{"compound": "CF2 on clean Ge(100)-p(2×2) with buckled dimers", "system": "coverage 0.78 per nm², intact", "method": "RPBE-D3//r2SCAN+rVV10", "remark": "the same calculation in r2SCAN+rVV10 missed its lab check", "adsorption energy, defined as E(adsorbate/surface) − E(surface) − E(free adsorbate) [eV]": -1.32}
{"compound": "Hf0.5Zr0.5O2 (polar orthorhombic Pca2₁) doped with Al on 6.25% of the cation sublattice and charge-balanced by vacancies on 1.56% of O sites", "system": "(001) film at -1% biaxial strain, one quasi-random Hf15Zr15Al2O63 cell, uniform polarization reversal through the tetragonal structure", "method": "r2SCAN", "remark": "the same calculation in r2SCAN+rVV10 missed its lab check; the tetragonal structure is distorted; real films switch at far lower fields", "ideal coercive field from the steepest point of the switching energy profile, forward [MV/cm]": 8.2, "Ec (intrinsic, max. path slope, backward) [MV/cm]": 6.0}
{"compound": "the reactant complex of the gas-phase protolysis TiCl4 + HCOOH → Ti(HCOO)Cl3 + HCl", "system": "singlet", "method": "PBE0-D3(BJ)//ωB97X-D3(BJ)", "remark": "not checked against measurements", "enthalpy relative to the separated reactants at 298 K [kJ/mol]": -37.1}
{"compound": "hexagonal AlN", "space_group": "P6_3mc, #186", "system": "Tl_Al at the (10-10) IDB* inversion domain boundary, charge 0", "method": "r2SCAN", "net atomic charge of Tl from Bader analysis, site nearest the fault plane [e]": 1.14, "dNN(Tl), site closest to fault plane [angstrom]": 2.127, "QTAIM charge of Tl at a site remote from the fault [e]": 1.14, "distance between Tl and its closest neighboring atom, far from the fault [angstrom]": 2.155, "ΔV_rel at a site remote from the fault plane [Å3]": 11.4}
{"compound": "SiO2", "system": "knocked-on oxygen atom, α-quartz structure, bonded to 2 Si, 180-atom cell at 0 K, kicked about 3° off [11-20], 22° from pointing at a bonded neighbour, on a line that passes 0.3 Å from the O atom 4.9 Å ahead, one trajectory after a recoil of 39.1 eV", "method": "r2SCAN molecular dynamics", "instantaneous KE of the primary recoil (t = 2.59 fs) [eV]": 27.78, "instantaneous KE of the primary recoil (t = 3.66 fs) [eV]": 17.58, "instantaneous KE of the primary recoil (t = 5.53 fs) [eV]": 13.53, "instantaneous KE of the primary recoil (t = 8.81 fs) [eV]": 14.80, "instantaneous KE of the primary recoil (t = 13 fs) [eV]": 12.88, "instantaneous KE of the primary recoil (t = 18.38 fs) [eV]": 10.93}
{"compound": "amorphous Si4O5N2", "system": "one NH3 molecule, at one cell's lowest site, centred 2.43 Å from the nearest atom of the undisturbed glass, closest contact N to Si 1.84 Å", "method": "PBE0-D3(BJ) on r2SCAN+rVV10 geometries", "remark": "not checked against measurements; a learned potential made the glass; bonds of the glass change", "solution energy (relative to the free gas, negative if bound) [eV]": -2.00}
{"compound": "chlorine incorporated in place of oxygen in an amorphous In-Zn-O network (In-to-Zn ratio of 2 to 1)", "system": "at an O site originally bonded to In at 2.07 Å, In at 2.15 Å, In at 2.23 Å, In at 2.52 Å", "method": "HSE06 (relaxed in HSE06)", "remark": "a learned potential made the glass; not checked against measurements; one site in one model; includes a lasting rearrangement of the glass", "reaction energy Er for occupying the vacant O site from ½Cl2 (charge state going from 0 to +1, electron chemical potential at the CBM, negative if downhill) [eV]": -1.74, "reaction energy Er for occupying the vacant O site from ½Cl2 (charge state going from +2 to +1, electron chemical potential at the CBM, negative if downhill) [eV]": -2.03}
{"compound": "sodium–platinum neutral-atom pair in isolation", "system": "lowest electronic state found, head-on collision, by centre-of-mass energy", "method": "scalar-relativistic LDA", "remark": "not checked against measurements; lacks spin-orbit coupling, which matters here", "r_min at 1 eV [angstrom]": 1.769, "r_min at 3 eV [angstrom]": 1.657, "r_min at 10 eV [angstrom]": 1.461, "r_min at 30 eV [angstrom]": 1.246, "r_min at 100 eV [angstrom]": 0.992}